Simulation summary

MS2 run on W2Ta2Ge3Si5 (Pm) (remark: doubtful: it includes the strain energy of another functional's geometry) finished: formation energy = -0.19 eV per atom
DFT (r2SCAN) run on vanadium niobium tantalum oxide (VNb2TaO8) (P2/m, no. 10) finished: net magnetic moment = 0.25 μB per atom
DFT (LDA) run on AuSn2Sb2 (C222) (remark: doubtful: it includes the strain energy of another functional's geometry) finished: formation energy = 0.01 eV per atom
DFT (PBE) run on In2AlP2Bi (P3m1, no. 156) finished: volume = 28.3 Å³ per atom